Simulation summary

cluster of 2 Co atoms on Ag(111), most stable structure located, not reacted with the substrate; r²SCAN+rVV10 (remark: this method missed its lab check); binding energy per atom against isolated adatoms (positive if bound) 0.22 eV; energy to detach one atom as an isolated adatom 0.44 eV; binding energy per atom against free atoms (positive if bound) 2.83 eV
aluminum cluster (n = 6) on a monolayer MoS₂ support, most stable structure located, not reacted with the substrate; GGA-PBEsol (remark: the same calculation in r2SCAN+rVV10 missed its lab check; a larger cell may hold a lower, longer shape); binding energy per atom against isolated adatoms (positive if bound) 0.90 eV; energy to detach one atom as an isolated adatom 1.80 eV; energy per atom relative to the bulk metal 1.26 eV; binding energy per atom against free atoms (positive if bound) 2.55 eV; energy to split into adsorbed clusters of 4 and 2 atoms 2.19 eV; energy to split into adsorbed clusters of 3 and 3 atoms 2.96 eV
cluster of 2 Rh atoms on Al(111), lowest-energy isomer located, incl. any surface reaction; RPBE (remark: the same calculation in r2SCAN+rVV10 missed its lab check; it reacts with the surface, and a lower structure may well be missing); binding energy per atom against isolated adatoms (positive if bound) 0.05 eV; energy per atom relative to the bulk metal -0.26 eV; binding energy per atom against free atoms (positive if bound) 5.25 eV
5-atom Cu cluster on bare Si0.5Ge0.5(100), with buckled dimers (p(2×2)), most stable structure located, not reacted with the substrate; r²SCAN+rVV10 (remark: this method missed its lab check; an atom lies within the surface; rests on an intact structure that is metastable against reacting with the surface); binding energy per atom against isolated adatoms (positive if bound) 0.44 eV; energy to detach one atom as an isolated adatom 0.50 eV; energy per atom relative to the bulk metal 0.62 eV; binding energy per atom against free atoms (positive if bound) 3.52 eV; energy to split into adsorbed clusters of 3 and 2 atoms 0.54 eV
Mo_2/α-MoO₃(010) (clean surface), most stable structure located, not reacted with the substrate; rev-vdW-DF2 (remark: the same calculation in r2SCAN+rVV10 missed its lab check); binding energy per atom against isolated adatoms (positive if bound) 0.62 eV; energy to detach one atom as an isolated adatom 1.24 eV; energy per atom relative to the bulk metal 0.71 eV; binding energy per atom against free atoms (positive if bound) 6.05 eV
a 6-atom Mo cluster on monolayer MoTe2, lowest form found, unreacted with the surface; rev-vdW-DF2 (remark: the same calculation in r2SCAN+rVV10 missed its lab check; an atom lies within the surface; includes the cost of raising sunken adatoms to the surface; rests on an intact structure that is metastable against reacting with the surface); binding energy per atom against isolated adatoms (positive if bound) 0.22 eV; energy to detach one atom as an isolated adatom 1.26 eV
cluster of 3 Au atoms on Ir(111), most stable structure located, not reacted with the substrate; GGA-PBEsol (remark: the same calculation in r2SCAN+rVV10 missed its lab check); binding energy per atom against isolated adatoms (positive if bound) 0.15 eV; energy to detach one atom as an isolated adatom 0.26 eV; energy per atom relative to the bulk metal 0.22 eV; binding energy per atom against free atoms (positive if bound) 3.51 eV
a 4-atom Au cluster on bare tetragonal W2N(001), of the β-Mo2N type, lowest form found, unreacted with the surface; r²SCAN+rVV10 (remark: this method missed its lab check; the slab's magnetism may be an artefact; the surface is metastable, as it has a lower form); binding energy per atom against isolated adatoms (positive if bound) -0.04 eV; energy to detach one atom as an isolated adatom 0.33 eV; energy per atom relative to the bulk metal -0.36 eV; binding energy per atom against free atoms (positive if bound) 4.18 eV; energy to split into adsorbed clusters of 2 and 2 atoms 1.90 eV
2-atom Mo cluster on the bare ZrN(100) surface, most stable structure located, not reacted with the substrate; RPBE (remark: the same calculation in r2SCAN+rVV10 missed its lab check); binding energy per atom against isolated adatoms (positive if bound) 0.86 eV; energy to detach one atom as an isolated adatom 1.71 eV; energy per atom relative to the bulk metal 2.38 eV; binding energy per atom against free atoms (positive if bound) 3.27 eV
cluster of 5 Ag atoms on Ru(0001), most stable structure located, not reacted with the substrate; RPBE (remark: the same calculation in r2SCAN+rVV10 missed its lab check); binding energy per atom against isolated adatoms (positive if bound) 0.05 eV; energy to detach one atom as an isolated adatom 0.09 eV; energy per atom relative to the bulk metal -0.17 eV; binding energy per atom against free atoms (positive if bound) 2.19 eV; energy to split into adsorbed clusters of 3 and 2 atoms 0.11 eV
cluster of 2 Au atoms on a single layer of 1T-HfS₂, most stable structure located, not reacted with the substrate; GGA-PBEsol (remark: the same calculation in r2SCAN+rVV10 missed its lab check; rests on an intact structure that is metastable against reacting with the surface); binding energy per atom against isolated adatoms (positive if bound) 0.26 eV; energy to detach one atom as an isolated adatom 0.53 eV
Ru_5 on clean monoclinic ZrO₂(1̄11), most stable structure located, not reacted with the substrate; r²SCAN+rVV10 (remark: this method missed its lab check; rests on an intact structure that is metastable against reacting with the surface); binding energy per atom against isolated adatoms (positive if bound) 1.60 eV; energy to detach one atom as an isolated adatom 2.60 eV
cluster of 2 W atoms on a single layer of 1T-PtSe₂, most stable structure located, not reacted with the substrate; GGA-PBEsol (remark: the same calculation in r2SCAN+rVV10 missed its lab check; includes a reaction with the surface; rests on an intact structure that is metastable against reacting with the surface; the flat form isn't level); binding energy per atom against isolated adatoms (positive if bound) -2.97 eV; energy to detach one atom as an isolated adatom -5.94 eV
4-atom Cu cluster on the bare AlN(101̄0) surface, most stable structure located, not reacted with the substrate; r²SCAN+rVV10 (remark: this method missed its lab check; the flat form isn't level); binding energy per atom against isolated adatoms (positive if bound) 0.62 eV; energy to detach one atom as an isolated adatom 0.75 eV; energy per atom relative to the bulk metal 1.02 eV; binding energy per atom against free atoms (positive if bound) 3.12 eV; energy to split into adsorbed clusters of 2 and 2 atoms 0.87 eV
tantalum cluster (n = 4) on a monolayer WSe₂ support, most stable structure located, not reacted with the substrate; r²SCAN+rVV10 (remark: this method missed its lab check; rests on an intact structure that is metastable against reacting with the surface); binding energy per atom against isolated adatoms (positive if bound) 2.76 eV; energy to detach one atom as an isolated adatom 4.27 eV; energy to split into adsorbed clusters of 2 and 2 atoms 6.01 eV
5-atom Au cluster on bare W-terminated WC(0001), most stable structure located, not reacted with the substrate; RPBE (remark: the same calculation in r2SCAN+rVV10 missed its lab check; a larger cell may hold a lower, longer shape); binding energy per atom against isolated adatoms (positive if bound) -0.06 eV; energy to detach one atom as an isolated adatom -0.09 eV; energy per atom relative to the bulk metal -0.52 eV; binding energy per atom against free atoms (positive if bound) 2.97 eV; energy to split into adsorbed clusters of 3 and 2 atoms -0.02 eV
cluster of 2 Ag atoms on Ti(0001), most stable structure located, not reacted with the substrate; r²SCAN+rVV10 (remark: this method missed its lab check; the slab's magnetism may be an artefact); binding energy per atom against isolated adatoms (positive if bound) 0.13 eV; energy to detach one atom as an isolated adatom 0.26 eV; energy per atom relative to the bulk metal 0.02 eV; binding energy per atom against free atoms (positive if bound) 3.15 eV
Ta_4 cluster on α-cristobalite SiO₂(101) with 4.9 single silanols per nm², most stable structure located, not reacted with the substrate; r²SCAN+rVV10 (remark: this method missed its lab check; rests on an intact structure that is metastable against reacting with the surface); binding energy per atom against isolated adatoms (positive if bound) 3.39 eV; energy per atom relative to the bulk metal 3.69 eV; binding energy per atom against free atoms (positive if bound) 4.61 eV; energy to split into adsorbed clusters of 2 and 2 atoms 5.72 eV
a 6-atom Cu cluster on bare α-Al2O3(0001), lowest form found, unreacted with the surface; r²SCAN+rVV10 (remark: this method missed its lab check; the flat form isn't level); binding energy per atom against isolated adatoms (positive if bound) 1.54 eV; energy to detach one atom as an isolated adatom 2.53 eV; energy per atom relative to the bulk metal 1.19 eV; binding energy per atom against free atoms (positive if bound) 2.95 eV; energy to split into adsorbed clusters of 4 and 2 atoms 2.37 eV; energy to split into adsorbed clusters of 3 and 3 atoms 3.04 eV
a 4-atom Ir cluster on bare monoclinic HfO2(-111), lowest form found, unreacted with the surface; rev-vdW-DF2 (remark: the same calculation in r2SCAN+rVV10 missed its lab check; rests on an intact structure that is metastable against reacting with the surface); binding energy per atom against isolated adatoms (positive if bound) 2.05 eV; energy to detach one atom as an isolated adatom 2.68 eV; energy to split into adsorbed clusters of 2 and 2 atoms 3.04 eV
a 6-atom Ta cluster on bare β-Mo2N(001), lowest form found, unreacted with the surface; r²SCAN+rVV10 (remark: this method missed its lab check; a larger cell may hold a lower, longer shape; rests on an intact structure that is metastable against reacting with the surface; the slab's magnetism may be an artefact); binding energy per atom against isolated adatoms (positive if bound) 0.93 eV; energy to detach one atom as an isolated adatom 1.24 eV; energy per atom relative to the bulk metal 1.09 eV; binding energy per atom against free atoms (positive if bound) 7.21 eV; energy to split into adsorbed clusters of 4 and 2 atoms 1.65 eV; energy to split into adsorbed clusters of 3 and 3 atoms 2.50 eV
6-atom Cu cluster on β-Si3N4(0001) with 6.0 Si-H and 6.0 NH per nm², most stable structure located, not reacted with the substrate; GGA-PBEsol (remark: the same calculation in r2SCAN+rVV10 missed its lab check; rests on an intact structure that is metastable against reacting with the surface); binding energy per atom against isolated adatoms (positive if bound) 1.58 eV; energy to detach one atom as an isolated adatom 2.68 eV; energy per atom relative to the bulk metal 1.55 eV; binding energy per atom against free atoms (positive if bound) 2.52 eV; energy to split into adsorbed clusters of 4 and 2 atoms 2.11 eV; energy to split into adsorbed clusters of 3 and 3 atoms 3.19 eV
a 2-atom Ni cluster on bare TiN(100), lowest form found, unreacted with the surface; r²SCAN+rVV10 (remark: this method missed its lab check); binding energy per atom against isolated adatoms (positive if bound) 0.57 eV; energy to detach one atom as an isolated adatom 1.15 eV; energy per atom relative to the bulk metal 1.61 eV; binding energy per atom against free atoms (positive if bound) 3.23 eV
Ni 4-mer on monolayer hexagonal BN, most stable structure located, not reacted with the substrate; GGA-PBEsol (remark: the same calculation in r2SCAN+rVV10 missed its lab check); binding energy per atom against isolated adatoms (positive if bound) 1.56 eV; energy to detach one atom as an isolated adatom 2.64 eV; energy per atom relative to the bulk metal 2.37 eV; binding energy per atom against free atoms (positive if bound) 3.09 eV; energy to split into adsorbed clusters of 2 and 2 atoms 3.80 eV